Formula	Space group	System	Theory	Remark	Result
amorphous In-Ga-Zn oxide (In:Ga:Zn = 2:1:3)	-	Zn atom (bonded to 4 O; 2.46 Å from the defect) at an O vacancy holding two H (charge +2; as one H on metal and a hydroxyl; the missing O was bonded to 3 In and 1 Zn; nearest metals In at 2.1 Å, In at 2.1 Å, Zn at 2.5 Å, In at 2.6 Å and Zn at 3.2 Å)	DFT-r2SCAN	such values missed their lab check; a learned potential made the glass; the sign means little, as η is near 1	C_Q(⁶⁷Zn) 18.7 MHz; η$_{Q}$ 0.93
amorphous In-Zn oxide (In:Zn = 1:1)	-	In atom (bonded to 6 O; 3.67 Å from the defect) at an O vacancy holding two H (charge 0; as two H on metals; the missing O was bonded to 3 In and 1 Zn; nearest metals Zn at 1.9 Å, In at 2.1 Å, In at 2.2 Å, In at 2.8 Å and In at 3.0 Å)	HSE06 on r2SCAN geometries	such values missed their lab check, which had only other elements; a learned potential made the glass	C_Q(¹¹⁵In) -146 MHz
monoclinic ZrO2	P21/c	F on O's site next to Ti on Zr's site, charge -1, spin 1, on the O site with 3 Zr at a mean 2.09 Å, about C1 symmetry, nucleus: O with 3 Zr at 2.12 to 2.20 Å and 1 Ti at 2.29 Å, 2.29 Å from the atom with the most spin	DD-PBE0 on HSE06 geometries	-	isotropic hyperfine parameter a for ¹⁷O 1.81 MHz; ¹⁷O anisotropic HFCC A$_{aniso}$ (A∥ = A$_{iso}$ + 2A_aniso) 0.52 MHz; atomic spin population (Voronoi partitioning) 0.024 electrons
ditungsten nitride	I4$_{1}$/amd	vanadium substituting for W	RPBE on r2SCAN geometries	not checked against measurements; the host's order may not be its lowest	V impurity formation energy, referenced to bulk V and bulk W -1.48 eV
amorphous indium gallium oxide with an atomic In:Ga ratio of 1:5	-	O atom (of a hydroxyl; neighbours Ga at 2.02 Å (which has 5 O), Ga at 2.15 Å (5 O), In at 2.32 Å (6 O); H at 0.991 Å; 0.99 Å from the defect) at interstitial H (charge +1; as a hydroxyl; nearest metals Ga at 2.5 Å, Ga at 2.6 Å, In at 2.8 Å, Ga at 2.8 Å and Ga at 2.8 Å)	HSE06 on r2SCAN geometries	such values missed their lab check; a learned potential made the glass; includes a lasting rearrangement of the glass; the sign means little, as η is near 1	nuclear quadrupole coupling constant C_Q of ¹⁷O -4.12 MHz; η$_{Q}$ 0.93
dissociation of adsorbed WO$_{2}$Cl$_{2}$ into adsorbed WO$_{2}$Cl and Cl on W-covered, Si-terminated tetragonal WSi$_{2}$(112) (18.5 W nm⁻²)	-	lateral cell area: 1.24 nm²	harmonic transition-state theory on RPBE//rev-vdW-DF2	the surface itself rearranges; an adsorbed state may be short-lived; it may split as it lands; the layer is metastable; may be too fast, as any rise to the separated fragments isn't counted	log10 k$_{fwd}$ (s⁻¹) at 200 °C 10.9; log10 k$_{fwd}$ (s⁻¹) at 300 °C 11.2; log10 k$_{fwd}$ (s⁻¹) at 400 °C 11.5
Si_2O≡Si• dangling bond with added CH$_{3}$, near the HfO$_{2}$/Si(001) interface	-	top interface HfO$_{2}$/Si(001), no. 1, 0.5 Å on the Si side	DFT-r2SCAN	one site in one model; the site was built around H, so may be tight; a lower structure may be missing; not checked against measurements	passivation reaction energy (negative if exothermic) exchanging atoms with graphite and H2 molecules (Fermi level at mid-gap of Si) -1.72 eV; passivation energy with CH$_{4}$, releasing 1/2 H$_{2}$ (negative if exothermic, Fermi level at Si midgap) -0.48 eV
sapphire (aluminium oxide)	-	Ca substituting for Al complexed with C substituting for Al (Ca$_\text{Al}$–C$_\text{Al}$), charge -3, spin 1/2, about C1 symmetry, nucleus: Al with 3 O at 1.77 to 1.86 Å and 1 C at 2.04 Å, 2.04 Å from the atom with the most spin	DD-PBE0 on HSE06 geometries	-	atomic spin population (Voronoi partitioning) 0.013 electrons
single Pt adatom on Pt(111) with the in-plane lattice expanded by 1.5% in both directions	-	-	r2SCAN+rVV10	this method missed its lab check on metal adatoms; the slab's magnetism may be an artefact	adsorption energy relative to the free atom (negative = bound) -4.975 eV
reaction Al(MeCp)Cl* → AlCl* + (MeCp)* on Al-terminated D023-ZrAl3(110)	-	-	RPBE//rev-vdW-DF2	this method puts whole depositions too far uphill	ΔE$_{r}$ (each adsorbed species calculated separately) 0.06 eV
cyclo[C(CH$_{3}$)(SiH$_{2}$)CHCHCHCH]* → cyclo[C(CH$_{3}$)(SiH)CHCHCHCH]* + H* on the Sc/Si-terminated ScSi(010) surface (axes c < a < b)	-	-	r2SCAN+rVV10//rev-vdW-DF2	not checked against measurements	ΔE$_{r}$ (each adsorbed species calculated separately) -0.09 eV
the reaction SiCl2I2* → SiCl2I* + I* on Co/Si-terminated CoSi2(110)	-	-	RPBE//rev-vdW-DF2	not checked against measurements	ΔE$_{r}$ (each adsorbed species calculated separately) -1.25 eV
lanthanum and yttrium co-doped monoclinic Hf$_{0.5}$Zr$_{0.5}$O$_{2}$ (P21/c) on 6.25% and 6.25% of cation sites respectively, with 3.12% of O sites vacant for charge compensation	-	zero stress, one Hf$_{14}$Zr$_{14}$La$_{2}$Y$_{2}$O$_{62}$ special quasirandom structure (SQS)	r2SCAN+rVV10	-	ε$_{r}$^S (static, mean) 19.5; smallest principal value of ε$_{r}$^S (static) 16.7; intermediate principal component of the static permittivity tensor (clamped) 20.4; ε$_{max}$^S (static, largest principal value) 21.4
gas-phase dissociative ionization e⁻ + BPhCl2 → BPhCl⁺ + Cl + 2 e⁻	-	-	B2GP-PLYP-D3(BJ)//ωB97X-D3(BJ)	not checked against measurements	thermodynamic threshold energy at 0 K 11.45 eV
a shorted capacitor of wurtzite AlN (0001) between Cr(111) electrodes	-	8 cation planes thick, bcc Cr strained to fit the film, abrupt single-domain model	r2SCAN+rVV10	not checked against measurements	mean cation–anion relative polar displacement along the plane normal in the bulk 0.59 Å
amorphous indium zinc oxide with an atomic In:Zn ratio of 1:2	-	O atom (neighbours Zn at 2.02 Å (which has 4 O), Zn at 2.06 Å (4 O), Zn at 2.09 Å (4 O), In at 2.12 Å (5 O); 2.34 Å from the defect) at an O vacancy (charge +2; the missing O was bonded to 3 In and 2 Zn; nearest metals Zn at 2.2 Å, In at 2.4 Å, In at 2.4 Å, Zn at 2.4 Å and In at 2.6 Å), spectral broadening 1 eV, measured ZnO peak used as the energy calibration standard	r2SCAN with half a core hole	not checked against measurements; a learned potential made the glass	O K-edge XAS peak cross-section (1st of 3 peaks) 1.33 Mb; X-ray absorption cross-section σ at the 2nd of 3 O K-edge peaks 0.77 Mb; peak absorption cross section σ$_{peak}$ at the oxygen K edge (3rd peak out of 3) 0.64 Mb
nitrogen substituting for oxygen near the interface of amorphous HfO$_{2}$ on amorphous InGa$_{3}$Zn$_{2}$O$_{8}$	-	at a depth of 5.5 Å in amorphous HfO$_{2}$ from interface 1, 4-fold coordinated by Hf	DFT-HSE06	one site in one model; includes a wider rearrangement of the stack; not converged with the cell's size; this method missed its lab check	Fermi level above the amorphous HfO$_{2}$ VBM at which charge states +4 and +2 have equal formation energy 1.88 eV; E$_{C}$ − E$_{t}$ (+4/+2, a-HfO$_{2}$) 3.67 eV
H* on Rh(211) with 5.6 pre-adsorbed C* per nm²	-	lateral cell area: 1.07 nm²	r2SCAN+rVV10//rev-vdW-DF2	the same calculation in rev-vdW-DF2 missed its lab check on clean surfaces; the layer rearranges into a lower form than its reference; the slab's lower magnetic state isn't used	formation energy referenced to gas-phase H$_{2}$ -0.65 eV; change in adsorption energy relative to the clean surface (positive = weaker binding) 0.03 eV
aqueous-phase [Ru(C$_{2}$H$_{6}$O$_{7}$P$_{2}$)(H$_{2}$O)$_{4}$]	-	octahedral, singlet, ligand bound by 2 phosphoryl O, protonated at alcohol O and phosphoryl O ×2; ligand, in any protonation state: 1-hydroxyethane-1,1-diphosphonate	B3LYP-D4/C-PCM with no outer waters	-	O–H bond length of the H with the most positive partial charge 0.973 Å; ZPVE 551.1 kJ/mol; coordination number of the Ru center 6
β-Si$_{3}$N$_{4}$(0001) with surface densities of 6.0 nm⁻² for NH$_{2}$ and 6.0 nm⁻² for NH	-	band of the antisymmetric N-C stretch of CH3 bonded to N (2 modes per cell) at the reacting site after the step N-H* + SiMe2(NMe2)2 → N-SiMe(NMe2)2* + CH4, A$_{cell}$ = 1.5 nm²	DFT-PBEsol	not checked against measurements; the product may have lower forms	infrared intensity per cell for polarization perpendicular to the surface 7.6 km/mol
S at the coincidence interface of Ir(111) with N-terminated wurtzite AlN(000-1)	-	one solute atom per 0.77 nm², matched at 4:3 surface cells, rotated by 30°, AlN strained by 1% and 1%	DFT-PBEsol	not checked against measurements; an idealized interface, with no sites tried inside the AlN	E$_{seg}$ at the most favorable segregation site, relative to a substitutional site in bulk Ir (negative if bound) -2.48 eV
single Cu atom adsorbed on Al(111) with 1/4 of the top-layer Al atoms replaced by Cu	-	-	r2SCAN+rVV10	the added element's arrangement is assumed	nearest-neighbor Al distance at the saddle point of the minimum-barrier hop 2.30 Å; height above the topmost atom of the clean surface at the saddle point of the lowest-barrier hop 1.52 Å; adatom local spin magnetic moment, magnitude, by Hirshfeld analysis at the saddle of the minimum-barrier hop 0.00 μB
reaction 86/5 CuAl(s) + [Cu(Me-amd)]2(g) → 32/15 Cu9Al4(s) + 7/6 Al4C3(s) + 4 AlN(s) + 9/2 CH4(g)	-	Me-amd: N,N'-dimethylacetamidinate	RPBE//rev-vdW-DF2	this method missed its lab check, putting depositions too far uphill	reaction energy (electronic) -13.17 eV; reaction free energy ΔG(T = 200 °C, p$_{i}$ = 1 bar for each gas) -15.23 eV; reaction free energy ΔG(T = 300 °C, p$_{i}$ = 1 bar for each gas) -15.55 eV; reaction free energy ΔG(T = 400 °C, p$_{i}$ = 1 bar for each gas) -15.88 eV
Si(100)-(2×1), with one H on each dimer atom	-	etch step I(g) → I (on its neighbour Si), with the surface's Si-Si (the named bond) parted, and Si-H formed (the first reaction of I• near the Si-Si dimer bond of (*Si)2(*SiH)SiI), 1.18 nm² cell	RPBE//r2SCAN+rVV10	r2SCAN+rVV10 missed its lab check on barriers; a barrierless path may exist; another bond may react more easily; its electronic state is in doubt; semilocal DFT tends to lower or remove radicals' barriers; the etchant has already bound at the start; the saddle may be that of another motion	activation energy from the adsorbed state 0.08 eV; overall activation energy, taken as the largest climb from any state to a later one 0.08 eV
α-cristobalite SiO2(101) with 4.9 single silanols per nm²	-	band of the Si-O stretch of OH bonded to Hf and Si (one mode per cell) at the reacting site before the step O-HfCl3* + glycol → O-HfCl2(OCH2CH2OH)* + HCl (earlier: HfCl4 binds at O-H and loses Cl as HCl), 1.6 nm² cell	rev-vdW-DF2	such values missed their lab check in r2SCAN+rVV10; less sure, as it couples to atoms that were held	harm. freq. 799 1/cm
HfO2	Pca21	C on O's site next to N on O's site, charge 0, spin 1/2, on the O site with 4 Hf at a mean 2.18 Å and the O site with 4 Hf at a mean 2.18 Å, about C1 symmetry, nucleus: Hf with 6 O at 2.02 to 2.22 Å and 1 N at 2.41 Å, 3.62 Å from the atom with the most spin	r2SCAN on HSE06 geometries	the electron may be partly the host's own	atomic spin population (Voronoi partitioning) 0.025 electrons
amorphous Ga2O3	-	reaction Ga-O + HCl → Ga-Cl + H-O of one molecule with one Ga-O bond, at one 1.85 Å bond picked as typical, with the attacked Ga bonded to 4 O, and the leaving O to 3 Ga at angles of 113° and 130° to the bond	r2SCAN+rVV10	a learned potential made the glass; the molecule falls apart with no barrier; the attacked bond doesn't fully break	calculated cell bandgap at the Γ point after the reaction 2.55 eV
hafnium zirconate	Pc	vacancy on the O sublattice complexed with Si substituting for Hf (V$_\text{O}$–Si$_\text{Hf}$), polar orthorhombic phase, Hf and Zr in alternate (001) planes, charge +2, at a 3-fold site of O, C1 symmetry, local vibrational mode: the highest of 2, mainly a stretch of O-Si	DFT-r2SCAN	-	fraction of the mode's kinetic energy on one O atom 1.67 Å from the defect Si atom 0.49; fractional contribution of the defect's silicon atom to the kinetic energy of the mode 0.28; fraction of the mode's kinetic energy on one O atom 1.70 Å from the defect Si atom 0.03
amorphous indium zinc oxide with an atomic In:Zn ratio of 5:1	-	In atom (bonded to 6 O at 2.04 to 2.27 Å), sample 4, generated by quenching, no defect introduced	LAK on r2SCAN geometries	such values missed their lab check, which had only other elements; a learned potential made the glass; the sign means little, as η is near 1	C_Q(¹¹⁵In) -190 MHz
dissociation of adsorbed CH$_{3}$CH$_{2}$I into adsorbed C$_{2}$H$_{5}$ and I on F-precovered Mo(110) (10.7 F atoms per nm²)	-	lateral cell area: 1.12 nm²	r2SCAN+rVV10//rev-vdW-DF2	the same calculation in rev-vdW-DF2 missed its lab check on clean surfaces' barriers; the layer has a lower arrangement that the search missed; the layer rearranges into a higher form than its reference, and a lower one may exist; any barrier to entering the layer is left out; further bonds break past the saddle	energy of the activated complex relative to the reactant in the gas phase -0.92 eV
Si2CN4	Aea2	Ta on C's site	r2SCAN with HSE06 band edges	a charge may not be stable; such peaks were too low in GaN; this method missed its lab check on levels	PL peak position for radiative hole capture by the 0 charge state 1.44 eV
amorphous 1:3:6 indium-gallium-zinc oxide	-	O atom (bonded to 2 Ga and 1 Zn; 3.66 Å from the defect) at an O vacancy (charge 0; the missing O was bonded to 1 Ga and 3 Zn; nearest metals Ga at 1.4 Å, Zn at 1.7 Å, Zn at 1.8 Å, Zn at 2.5 Å and Zn at 3.5 Å)	DFT-r2SCAN	such values missed their lab check; a learned potential made the glass	nuclear quadrupole coupling constant C_Q of ¹⁷O 5.89 MHz; η$_{Q}$ 0.26